At the DFT (PBEsol) level, GdCo2Ge2 [I4/mmm] (remark: not the ground state) shows a DOS within ~0.2 eV of EF of 0.692 states/eV per atom, a spin polarization ratio near the Fermi energy of 7.74 % and a largest atomic spin magnetic moment of 6.953 μ_B.